| Compound | Case | Functional | Remark | Share of the conduction band minimum on layer 1 from the bottom [%] | Share of the conduction band minimum on layer 2 from the bottom [%] | Share of the conduction band minimum on layer 3 from the bottom [%] | Share of the conduction band minimum on layer 4 from the bottom [%] |
|---|---|---|---|---|---|---|---|
| vdW stack of 4 WSe2 monolayers in AbA/BcB/AbA/BaB registry | sites lettered from the bottom, anions in capitals | rev-vdW-DF2 with spin-orbit coupling | not checked against measurements | 16 | 30 | 43 | 11 |
| 4-layer stack of BN in Ab Bc Cb Ba stacking | sites lettered from the bottom, anions in capitals | r2SCAN+rVV10 | not checked against measurements | 10 | 35 | 40 | 16 |